Q: What does B3LYP-D4/C-PCM with 12 explicit outer waters give for aqueous [Mg(NO3)(OH)(H2O)4] (octahedral, singlet, ligand bound by 1 O; ligand, in any protonation state: nitrate)?
A: The average distance from magnesium to the oxygen donor atoms of the ligand is 2.161 angstrom, the Mg–O(H) bond length (avg.) is 2.015 angstrom, the ⟨r(Mg–OH2)⟩ is 2.115 angstrom, the no. of H-bonds donated to outer H₂O is 7 and the total number of HBs accepted from the outer solvating waters is 5.